formula; theory; remark; result
elementary step CHCCHCCHCO* + * → CHCCHCCH* + CO* on Ru(0001); RPBE//rev-vdW-DF2; -; activation barrier from the adsorbed reactant 0.70 eV
elementary step CCHC(C)O* + * → CCC(C)O* + H* on Mo(321); rev-vdW-DF2; this method missed its lab check; activation barrier from the adsorbed reactant 0.90 eV
elementary step CH3CH2C(O)CHCHCHCH* + * → CH3CHC(O)CHCHCHCH* + H* on Ir(111); r2SCAN+rVV10//rev-vdW-DF2; the same calculation in rev-vdW-DF2 missed its lab check; activation barrier from the adsorbed reactant 0.39 eV
the reaction CNH* → CN* + H* on Rh(111); RPBE//rev-vdW-DF2; -; activation barrier from the adsorbed reactant 1.21 eV
SiH3Cl* dissociation to SiH2Cl* + H* over the hexagonal MoSi2(10-11) surface with Si termination; rev-vdW-DF2; "this method missed its lab check; the saddle is mainly another motion than the bond's breaking; further bonds break past the saddle"; "activation barrier from the adsorbed reactant 0.25 eV; energy of the transition state relative to the gas-phase reactant -0.10 eV"